Computed values

| crystal | symmetry | method | lattice thermal conductivity along a at 300 K by the Boltzmann equation in r2SCAN [W/(m K)] | lattice thermal conductivity along b at 300 K by the Boltzmann equation in r2SCAN [W/(m K)] | lattice thermal conductivity along c at 300 K by the Boltzmann equation in r2SCAN [W/(m K)] | free path beyond which half of the heat is carried at 300 K by the Boltzmann equation in r2SCAN [nm] | mean lattice thermal conductivity with one isotope of each element at 300 K by the Boltzmann equation in r2SCAN [W/(m K)] | share of the heat-carrying phonons' scattering that is by four-phonon collisions at 300 K by the Boltzmann equation in r2SCAN [%] |
|---|---|---|---|---|---|---|---|---|
| ZnSbO2Cl | No. 11 | r2SCAN+rVV10 | 1.31 | 4.28 | 4.47 | 27.8 | 3.32 | 9.2 |
| ZnInGaO4 | R3m | r2SCAN | 25.31 | 25.31 | 16.74 | 135.3 | 22.94 | 5.6 |